DFT results

formula & space group & system & theory & result \\
\hline
Rb2K2CdP2 & R-3m & element: K & r2SCAN+rVV10, harmonic & frequency of the lowest-lying optic mode at the Brillouin-zone centre (r²SCAN, imaginary taken as negative) 41 cm^-1; r2SCAN maximum zone-center phonon frequency without the nonanalytic correction 350 cm^-1; r2SCAN minimum phonon frequency ω_min over cell-doubling modes (< 0 if imaginary) 22 cm^-1; largest-magnitude imaginary frequency in the r2SCAN phonon spectrum (shown as negative, 0 if none) 0 cm^-1; maximum phonon wavenumber at the r2SCAN level 377 cm^-1; average phonon frequency (r2SCAN) 115 cm^-1 \\
BaPd2Al2 & I4/mmm & wavelength: 633, thickness: 10 & PBEsol, from the optical spectrum & ħω_p (Drude) 5.24 eV \\
Hg2InNbS2 & P-6m2 & - & r2SCAN+rVV10 & volume 22.1 Å³ per atom \\
NaPd3Tl6 & P6/mmm & - & r²SCAN & volume 23.9 Å³ per atom \\